Computed values

Compound  Symmetry  System  Functional  Result
Cs2HfAs2  Ibam  temperature: 300  Boltzmann equation in PET-OMAD, on a structure that the potential relaxed and DFT didn't  off-diagonal share of the lattice thermal conductivity at room temperature in an MLIP-based BTE calculation 15 %; τ$_{4ph}$⁻¹/τ$_{tot}$⁻¹ for heat-carrying phonons at room temperature (machine-learned potential, Boltzmann equation) 20 %; phonon mean free path at which the normalized cumulative κ$_L$ reaches 0.5 (BTE with an MLFF, T = 300 K) 4.7 nm
LuLaP$_2$O$_8$  #7  temperature: 300  Boltzmann equation in PET-OMat, on a structure that the potential relaxed and DFT didn't  off-diagonal share of the lattice thermal conductivity at room temperature in an MLIP-based BTE calculation 20 %; τ$_{4ph}$⁻¹/τ$_{tot}$⁻¹ for heat-carrying phonons at room temperature (machine-learned potential, Boltzmann equation) 4 %; phonon mean free path at which the normalized cumulative κ$_L$ reaches 0.5 (BTE with an MLFF, T = 300 K) 13.7 nm; lattice contribution to the a-axis thermal conductivity at room temperature (MLFF + BTE) 1.76 W/m·K; lattice contribution to the thermal conductivity along b at room temperature (Boltzmann transport, ML interatomic potential) 1.75 W/m·K; κ$_L$,c(300 K) from MLIP + phonon BTE 2.14 W/m·K
In$_2$AgS$_3$Br  #44  temperature: 300  Boltzmann equation in PET-MAD, on a structure that the potential relaxed and DFT didn't  off-diagonal share of the lattice thermal conductivity at room temperature in an MLIP-based BTE calculation 26 %; τ$_{4ph}$⁻¹/τ$_{tot}$⁻¹ for heat-carrying phonons at room temperature (machine-learned potential, Boltzmann equation) 14 %; phonon mean free path at which the normalized cumulative κ$_L$ reaches 0.5 (BTE with an MLFF, T = 300 K) 17.6 nm
LuScAl2O6  P21/m  temperature: 300  Boltzmann equation in PET-MAD, on a structure that the potential relaxed and DFT didn't  off-diagonal share of the lattice thermal conductivity at room temperature in an MLIP-based BTE calculation 8 %; τ$_{4ph}$⁻¹/τ$_{tot}$⁻¹ for heat-carrying phonons at room temperature (machine-learned potential, Boltzmann equation) 2 %; phonon mean free path at which the normalized cumulative κ$_L$ reaches 0.5 (BTE with an MLFF, T = 300 K) 42.1 nm
ZnCaAsF  #129  temperature: 300  Boltzmann equation in PET-MAD, on a structure that the potential relaxed and DFT didn't  off-diagonal share of the lattice thermal conductivity at room temperature in an MLIP-based BTE calculation 7 %; τ$_{4ph}$⁻¹/τ$_{tot}$⁻¹ for heat-carrying phonons at room temperature (machine-learned potential, Boltzmann equation) 10 %; phonon mean free path at which the normalized cumulative κ$_L$ reaches 0.5 (BTE with an MLFF, T = 300 K) 8.7 nm
HfPt$_2$Se$_4$S$_2$  #164  temperature: 300  Boltzmann equation in PET-MAD, on a structure that the potential relaxed and DFT didn't  off-diagonal share of the lattice thermal conductivity at room temperature in an MLIP-based BTE calculation 0.0 %; τ$_{4ph}$⁻¹/τ$_{tot}$⁻¹ for heat-carrying phonons at room temperature (machine-learned potential, Boltzmann equation) 5 %; phonon mean free path at which the normalized cumulative κ$_L$ reaches 0.5 (BTE with an MLFF, T = 300 K) 92.2 nm
potassium copper vanadium sulfide (KCu$_2$VS$_4$)  #40  temperature: 300  Boltzmann equation in PET-MAD, on a structure that the potential relaxed and DFT didn't  off-diagonal share of the lattice thermal conductivity at room temperature in an MLIP-based BTE calculation 24 %; τ$_{4ph}$⁻¹/τ$_{tot}$⁻¹ for heat-carrying phonons at room temperature (machine-learned potential, Boltzmann equation) 21 %; phonon mean free path at which the normalized cumulative κ$_L$ reaches 0.5 (BTE with an MLFF, T = 300 K) 5.2 nm
potassium gallium germanide (KGaGe)  #187  temperature: 300, grain: 50  Boltzmann equation in PET-MAD, on a structure that the potential relaxed and DFT didn't  off-diagonal share of the lattice thermal conductivity at room temperature in an MLIP-based BTE calculation 1 %; τ$_{4ph}$⁻¹/τ$_{tot}$⁻¹ for heat-carrying phonons at room temperature (machine-learned potential, Boltzmann equation) 19 %; phonon mean free path at which the normalized cumulative κ$_L$ reaches 0.5 (BTE with an MLFF, T = 300 K) 21.1 nm; average lattice thermal conductivity at room temperature for a grain size of 50 nm (BTE, machine-learning potential) 3.14 W/m·K
LiTlSe2  I-42d  temperature: 300  Boltzmann equation in PET-MAD, on a structure that the potential relaxed and DFT didn't  off-diagonal share of the lattice thermal conductivity at room temperature in an MLIP-based BTE calculation 3 %; τ$_{4ph}$⁻¹/τ$_{tot}$⁻¹ for heat-carrying phonons at room temperature (machine-learned potential, Boltzmann equation) 23 %; phonon mean free path at which the normalized cumulative κ$_L$ reaches 0.5 (BTE with an MLFF, T = 300 K) 63.0 nm
LiP2  P21/c  temperature: 300  Boltzmann equation in PET-MAD, on a structure that the potential relaxed and DFT didn't  off-diagonal share of the lattice thermal conductivity at room temperature in an MLIP-based BTE calculation 1 %; τ$_{4ph}$⁻¹/τ$_{tot}$⁻¹ for heat-carrying phonons at room temperature (machine-learned potential, Boltzmann equation) 6 %; phonon mean free path at which the normalized cumulative κ$_L$ reaches 0.5 (BTE with an MLFF, T = 300 K) 61.3 nm
Ag2CdSiO4  P2/c  temperature: 300  Boltzmann equation in PET-MAD, on a structure that the potential relaxed and DFT didn't  off-diagonal share of the lattice thermal conductivity at room temperature in an MLIP-based BTE calculation 16 %; τ$_{4ph}$⁻¹/τ$_{tot}$⁻¹ for heat-carrying phonons at room temperature (machine-learned potential, Boltzmann equation) 18 %; phonon mean free path at which the normalized cumulative κ$_L$ reaches 0.5 (BTE with an MLFF, T = 300 K) 5.3 nm
GaInB$_2$O$_6$  #148  temperature: 300  Boltzmann equation in PET-OMAD, on a structure that the potential relaxed and DFT didn't  off-diagonal share of the lattice thermal conductivity at room temperature in an MLIP-based BTE calculation 2 %; τ$_{4ph}$⁻¹/τ$_{tot}$⁻¹ for heat-carrying phonons at room temperature (machine-learned potential, Boltzmann equation) 5 %; phonon mean free path at which the normalized cumulative κ$_L$ reaches 0.5 (BTE with an MLFF, T = 300 K) 57.6 nm